First-principles data

crystal  case  method  remark  result
dissociation of adsorbed CH3CH2CH2 into CH3CHCH2* and H* on Si-terminated C54 TiSi2(111)  -  r2SCAN+rVV10//rev-vdW-DF2  not checked against measurements  energy of reaction with all species adsorbed separately 0.43 eV
the reaction BHBr2* → BHBr* + Br* on W(110)  -  r2SCAN+rVV10//rev-vdW-DF2  the same calculation in rev-vdW-DF2 missed its lab check  reaction barrier measured from the adsorbed reactant 0.05 eV; transition-state energy referenced to the vapour-phase reactant -3.11 eV
a regular Si-Si bond near the interface of SiO2 on Si0.75Ge0.25(001) strained to Si  1.6 Å into the Si0.75Ge0.25 from interface 1, total charge +1, reaction: Si-H-Si → Si-Si + H on a nearby anion  r2SCAN + harmonic transition-state theory  one path at one site in one model; only H's modes are counted; no tunnelling; not checked against measurements  hydrogen-to-deuterium isotope effect on the forward reaction rate at 125 °C 2.2; hydrogen-to-deuterium isotope effect on the forward reaction rate at 400 °C 1.7
magnesia (MgO)  Zr_{Mg}, charge +2  r²SCAN  -  isotropic on-site force constant of Zr 28.2 eV/Å²
65° asymmetrical (-1 1 -8)//(7 1 2) boundary in C11b-structured MoSi2  -  LAK + Landauer transport  the same calculation in r2SCAN missed its lab check on pure metals' clean boundaries; a form of nearly equal energy has another resistance; sensitive to the cell, as the crystal has few channels  RA 52.1 fΩ m²; mean electron reflection probability for incidence from the (-1 1 -8) grain 85.9 %; mean electron reflection probability for incidence from the (7 1 2) grain 84.2 %; area-normalised Landauer conductance, G/A 0.01634 ×10¹⁵ S/m²
on Rh(111), the step SiH2OC(CH3)(CHC(CH3)(O))(a) → acac(a) + SiH2(a)  acac: acetylacetonate  harmonic transition-state theory on RPBE//rev-vdW-DF2  a bond is so stretched that an adsorbate may be little more than its pieces; only an estimate, as no saddle converged; a reactant or product has no intact minimum  log10 of the site-normalized backward rate constant in s⁻¹ at unit coverages, 300 °C 6.7
bulk solid Ga(C4H11N)H3 (C4H11N structure in SMILES: CC(C)(C)N)  molecular crystal, space group Pnma, 4 formula units per primitive cell  rev-vdW-DF2  -  mean Ga–N bond distance 2.094 angstrom; shortest intermolecular hydrogen–hydrogen contact distance 2.20 angstrom; closest intermolecular C···H contact 3.01 angstrom; closest intermolecular N···H contact 3.09 angstrom; closest intermolecular Ga···N contact 4.18 angstrom
Li-Sc co-doped wurtzite ZnO with 4.17% Li and 4.17% Sc on the cation sites  stress-free, one quasi-random Zn44Li2Sc2O48 cell  PBEsol  not checked against measurements  κ⊥ (static, perpendicular to c, fixed strain) 9.62; κ33 (static, fixed strain) 10.71
amorphous HfO2 with 6.7 OH per nm²  reaction C4H10O3P* + H* → C4H10 + HO3P* at a full inhibitor layer of butylphosphonic acid (bound by BuPO3H2 + OH* → PC4H10O3* + H2O; 3.3 per nm²), 1.19 nm² cell  rev-vdW-DF2//r2SCAN+rVV10  r2SCAN+rVV10 missed its lab check on layers' densities and losses; one patch of a glass that a learned potential made; other bonds change too  activation energy (E_act) 3.33 eV; reaction energy before product desorption 2.24 eV; energy change of reaction, with the gaseous product released from the surface 2.74 eV; desorption energy of the gaseous by-product 0.50 eV
substitution step from [NbO(OH)3(H2O)2] + HF to [NbOF(OH)2(H2O)2] + H2O in water  -  DLPNO-CCSD(T)/CBS//B3LYP-D4 plus ωB97M-V/SMD solvation with no outer waters  not checked against measurements, and ωB97M-V/SMD's mean absolute error on binding constants is 8.1 log units  log10(Keq) at T = 25 °C 9.3
3-atom tin cluster on the (111) surface of silicon, each top Si atom capped by one H  lowest form found, unreacted with the surface  PBEsol  the same calculation in r2SCAN+rVV10 missed its lab check; rests on an intact structure that is metastable against reacting with the surface; a cluster changed between flat and heaped in this method  binding energy per atom relative to isolated adatoms (positive = bound) 1.32 eV; energy to remove one atom from the cluster as an isolated adatom 2.13 eV
Sn-for-Mo substitution in a freestanding 2H-phase MoSe2 monolayer  -  r2SCAN+rVV10  such values missed their lab check  E(-/2-) - E_VBM 1.67 eV; E_CBM - E(-/2-) -0.10 eV; (-1/-2) charge transition level relative to the vacuum level -3.91 eV